the BaAg2BiAs (1 0 0) surface (P4/nmm, No. 129) (4.7 Å film) was studied in DFT-PBEsol, where its mean nearest-neighbor separation equals 2.750 Å, its vertical distance between the film's topmost and bottommost nuclei equals 2.269 Å and its shortest interatomic distance equals 2.534 Å.

Within DFT-PBEsol, the Ta6W5Mo (0 1 0) surface (Immm, No. 71) (20.4 Å film) is found to have a mean nearest-neighbor separation of 2.752 Å, a vertical distance between the film's topmost and bottommost nuclei of 18.05 Å and a shortest interatomic distance of 2.721 Å.

Within DFT (r2SCAN), the (110) surface of HfPd2Cu (P4/mmm) (4.7 Å film) is found to have a mean nearest-neighbor separation of 2.591 Å, a vertical distance between the film's topmost and bottommost nuclei of 2.378 Å and a shortest interatomic distance of 2.575 Å.

the Ti4CSb2 (0 0 1) surface (I4/mmm, No. 139) (21.0 Å film) was studied in DFT (r2SCAN), where its mean nearest-neighbor separation equals 2.301 Å, its vertical distance between the film's topmost and bottommost nuclei equals 18.58 Å and its shortest interatomic distance equals 2.009 Å.

Within DFT (r2SCAN), the TaIrAl (10-10) surface (P-62m, No. 189) (12.8 Å film) is found to have a mean nearest-neighbor separation of 2.609 Å, a vertical distance between the film's topmost and bottommost nuclei of 10.98 Å and a shortest interatomic distance of 2.505 Å.

A (110) slab of Ca3Ga4Si2 (about 8 Å thick (on the ordered crystal's own axes), with Li for the outermost Ca) was studied in DFT-PBEsol, where its mean nearest-neighbor separation equals 2.582 Å, its geometric thickness (center to center of the outermost atoms) equals 6.037 Å and its nearest-neighbor distance between a substituted site and the rest of the film equals 2.622 Å.

Within DFT (r2SCAN), the RhPt2Bi4 (0 0 1) surface (C2/m, No. 12) (18.2 Å film) is found to have a mean nearest-neighbor separation of 2.722 Å, a vertical distance between the film's topmost and bottommost nuclei of 17.50 Å and a shortest interatomic distance of 2.653 Å.

Within DFT (r2SCAN), the Hf6CuZn5 (0 0 1) surface (Immm, No. 71) (13.8 Å film) is found to have a mean nearest-neighbor separation of 2.799 Å, a vertical distance between the film's topmost and bottommost nuclei of 11.78 Å and a shortest interatomic distance of 2.734 Å.

Within hybrid DFT (HSE06), the (001) surface of KMnO4 (Pnma) (11.1 Å film) is found to have a mean nearest-neighbor separation of 1.779 Å, a vertical distance between the film's topmost and bottommost nuclei of 10.68 Å and a shortest interatomic distance of 1.562 Å.

the Ba2Se3 (0 1 0) surface (P-1, No. 2) (4.9 Å film) was studied in hybrid DFT (HSE06), where its mean nearest-neighbor separation equals 2.861 Å, its vertical distance between the film's topmost and bottommost nuclei equals 3.037 Å and its shortest interatomic distance equals 2.724 Å.

the HfZrCoNi (1 1 0) surface (Amm2, No. 38) (3.8 Å film) was studied in DFT (r2SCAN), where its mean nearest-neighbor separation equals 2.375 Å, its vertical distance between the film's topmost and bottommost nuclei equals 2.440 Å and its shortest interatomic distance equals 2.315 Å.

the Ni2Cu (0 0 1) surface (C2/c, No. 15) (10.1 Å film) was studied in DFT (r2SCAN), where its mean nearest-neighbor separation equals 2.439 Å, its vertical distance between the film's topmost and bottommost nuclei equals 8.222 Å and its shortest interatomic distance equals 2.419 Å.